We ran transition-state theory on optB88-vdW//r2SCAN+rVV10 (no better than guessing on published processes) on the initial uptake of PH3 with no inhibitor on bare Ge(100), with buckled dimers (p(2×2)) versus amorphous SiO2 with 4.1 OH per nm² (precursor at 10 Pa) (remark: r2SCAN+rVV10 missed its lab check on sticking probabilities; first steps on ideal surfaces, not a film's selectivity; one patch of a glass that a learned potential made; the limits are for a further step that takes 1 s or no time; the slab has a lower form; this approach missed its lab check on selectivity; uptake on bare Ge may be too low) and found that its lower bound for the base-10 logarithm of the ratio of uptake rates on clean, unterminated Ge versus SiO2 at 400 °C is 9.2, its lower bound for the base-10 logarithm of the ratio of uptake rates on clean, unterminated Ge versus SiO2 at 500 °C is 6.4, its lower bound for the base-10 logarithm of the ratio of uptake rates on clean, unterminated Ge versus SiO2 at 600 °C is 4.2, its upper limit of the log10 uptake rate ratio, bare Ge vs. SiO2, at 400 °C is 19.2, its upper limit of the log10 uptake rate ratio, bare Ge vs. SiO2, at 500 °C is 16.8 and its upper limit of the log10 uptake rate ratio, bare Ge vs. SiO2, at 600 °C is 15.0.